Calculations on a C atom (bonded to 3 C at 1.56 to 1.57 Å; 0.5 Å from the defect's centre; 2.7 Å into the 4H-SiC from the interface) at a Si vacancy (charge +1; spin moment 1 μB; 2.2 Å into the 4H-SiC from the interface) in a stack of SiO$_{2}$/4H-SiC(11$\bar{2}$0) interface with HSE06 hybrid DFT (remark: one small model of the interface; includes a wider rearrangement of the stack; atoms move off their sites) yield a ground-state intrinsic atomic orbital (IAO) charge on the carbon atom of -0.04 e.